Q: What does optB88-vdW give for a neutral H interstitial defect in Si-XII (32-atom host supercell, chemical potentials taken from the elemental phases) (remark: doubtful: it includes the strain energy of another functional's geometry)?
A: The ΔE<sub>f</sub> is 0.92 eV.

Task: estimate the PW91 result for a neutral B vacancy (site 3 of 4) in WMoB4 (space group R3m) (24-atom cell, from the pure elements) (remark: doubtful: it includes the strain energy of another functional's geometry).
Answer: ΔE<sub>f</sub> -0.09 eV